TiSn2S6 (space group #12), free-standing 2D crystal, 1L by LDA -> VBM depth below vacuum 6.54 eV
Ag2S(100) (space group #96), 4.5 Å slab by LDA -> VBM depth below vacuum 5.23 eV